At the r²SCAN+rVV10 level, yttrium- and hydrogen-doped tetragonal Hf<sub>0.5</sub>Zr<sub>0.5</sub>O<sub>2</sub> (space group P42/nmc) with Y on 3.12% of the cation sites and H on 1.56% of the anion sites (stress-free, one quasi-random Zr16Hf15YO63H cell) shows a mean Bader charge on Zr atoms of 2.69 e.
At the r²SCAN+rVV10 level, non-polar orthorhombic (Pbcn) ZrO2 with S on 6.25% of the anion sites (stress-free, Zr32O60S4 cell) shows a mean Bader charge on Zr atoms of 2.66 e, a mean Bader charge on O atoms of -1.34 e and a mean Bader charge on S atoms of -1.18 e.
At the r²SCAN+rVV10 level, the antipolar Pbca phase of ZrO<sub>2</sub> (clamped to the polar phase's (101) plane at -3% biaxial strain, in its own lowest orientation) shows a mean Bader charge on Zr atoms of 2.68 e and a mean Bader charge on O atoms of -1.34 e.